Simulation summary

| formula | symmetry | case | functional | remark | W 4f XPS chemical shift relative to the defect-free host [eV] | W 4f BE shift due to initial-state effects, relative to the perfect lattice [eV] | core-hole screening component of the tungsten 4f XPS chemical shift vs. the defect-free crystal [eV] |
|---|---|---|---|---|---|---|---|
| 2H-WSe2 | - | O_Se-P_Se, 2H polytype, at the measured lattice, charge -1, atom: W with 1 O at 2.07 Å, 1 P at 2.44 Å and 4 Se at 2.52 to 2.56 Å, 2.1 Å from the defect | r2SCAN ΔSCF | such values missed their lab check, which had only other elements | -0.32 | -0.35 | 0.03 |
| 2H-WS2 | P63/mmc | Ti on W's site, 2H polytype, at the measured lattice, charge -2, atom: W with 6 S at 2.40 Å, 3.2 Å from the defect | r2SCAN ΔSCF | such values missed their lab check, which had only other elements | -1.04 | -1.02 | -0.02 |